DFT results

compound & space group & system & theory & remark & result \\
\hline
NbZrCN & R3m & - & HSE06 & - & density of states within about 0.2 eV of the Fermi level 0.282 states/eV per atom; mean Fermi velocity 7.590 10⁵ m/s \\
Pb$_2$Fe$_2$OS$_2$F$_2$ & I4/mmm & under biaxial strain of -3% in the (001) plane, other dimensions fixed & r2SCAN+rVV10 & doubtful: the run may have ended in a false, metastable or unconverged electronic or spin state & density of states within about 0.2 eV of the Fermi level 0.224 states/eV per atom; spin polarisation near the Fermi level -91.78 % \\
TaRh & P4/mmm & on the lattice of TaPt & BEEF-vdW & - & density of states within about 0.2 eV of the Fermi level 0.864 states/eV per atom; mean Fermi velocity 5.998 10⁵ m/s \\
ZrSeTe & C2/m & uniaxially strained by -0.8% along [100] & LDA & - & density of states within about 0.2 eV of the Fermi level 0.164 states/eV per atom \\
antiperovskite Lu$_3$AlC & - & - & AM05 & - & density of states within about 0.2 eV of the Fermi level 0.211 states/eV per atom \\
VZn$_3$ & Pm-3m & - & TM & - & density of states within about 0.2 eV of the Fermi level 0.484 states/eV per atom; mean Fermi velocity 3.711 10⁵ m/s \\
Ta4N3 & I4/mmm & - & HSE06 & - & density of states within about 0.2 eV of the Fermi level 0.231 states/eV per atom \\
NbZn$_2$ & P6/mmm & - & MS-PBEl & - & density of states within about 0.2 eV of the Fermi level 0.334 states/eV per atom; mean Fermi velocity 4.121 10⁵ m/s \\
AgCu$_2$SbTe$_4$ & I-42m & at 2 gigapascals & PBEsol & - & density of states within about 0.2 eV of the Fermi level 0.243 states/eV per atom \\
Hf$_2$TiN & Immm & - & r²SCAN & - & density of states within about 0.2 eV of the Fermi level 0.497 states/eV per atom; mean Fermi velocity 3.751 10⁵ m/s; shear modulus (Hill average) 89.85 GPa; Young's modulus (Hill average) 228.4 GPa; Poisson's ratio (Hill average) 0.271; longitudinal speed of sound in a polycrystal 5.165 km/s \\
Ti$_4$AuAg & Cmmm & - & HSE06 & - & density of states within about 0.2 eV of the Fermi level 0.325 states/eV per atom; shear modulus (Hill average) 67.09 GPa; Young's modulus (Hill average) 173.2 GPa; Poisson's ratio (Hill average) 0.290; longitudinal speed of sound in a polycrystal 5.295 km/s; transverse speed of sound in a polycrystal 2.878 km/s \\
La$_2$RhNiB$_2$N$_2$ & P-4m2 & - & HSE06 & - & density of states within about 0.2 eV of the Fermi level 0.213 states/eV per atom; shear modulus (Hill average) 81.98 GPa; Young's modulus (Hill average) 211.8 GPa; elastic constant C11 255.6 GPa; elastic constant C12 118.8 GPa; elastic constant C13 119.7 GPa \\
ZnLi$_3$ & I4/mmm & constrained to the ZnAl$_3$ lattice & HSE06 & - & density of states within about 0.2 eV of the Fermi level 0.324 states/eV per atom; mean Fermi velocity 9.989 10⁵ m/s \\
InVO2 & R-3m & +3% shear strain between [0001] and [1-100] & PBEsol & - & density of states within about 0.2 eV of the Fermi level 0.811 states/eV per atom; mean Fermi velocity 2.062 10⁵ m/s; spin polarisation near the Fermi level 83.16 %; largest spin moment on one atom 1.353 μB; energy relative to the unstrained cell 0.871 meV/atom; shear stress 0.683 GPa \\
LaZnGa2Al4 & P4/mmm & - & WC & - & density of states within about 0.2 eV of the Fermi level 0.354 states/eV per atom \\
WMoRu & P4/nmm & on the lattice of NbMoRu & MS-B86bl & - & density of states within about 0.2 eV of the Fermi level 0.695 states/eV per atom \\